First-principles data

We ran r2SCAN+rVV10 on alpha-tellurium dioxide (P4_12_12, No. 92) and found that its calculated density is 6.06 g/cm^3, its ΔE vs. competing phases is -64 meV/atom and its energy of cohesion is 3.85 eV atom⁻¹. When it is measured, the density is 5.9 g/cm³ (paratellurite, single crystal, 293 K) and the cohesive energy is 241.8 kcal/mol.
We ran DFT-r2SCAN on BiLaSr2O6 (P2_1/c, No. 14) and found that its calculated density is 6.47 g/cm^3 and its energy of cohesion is 5.28 eV atom⁻¹.
When CsNaAs2O6 (C2) is calculated with DFT-r2SCAN, the calculated density is 3.56 g/cm^3, the ΔE vs. competing phases is 30 meV/atom and the energy of cohesion is 4.08 eV atom⁻¹.
We ran DFT-r2SCAN on TlCdBa (P-62m, No. 189) and found that its calculated density is 7.62 g/cm^3, its ΔE vs. competing phases is 87 meV/atom, its energy of cohesion is 2.10 eV atom⁻¹ and its DOS at EF is 0.65 per eV per atom.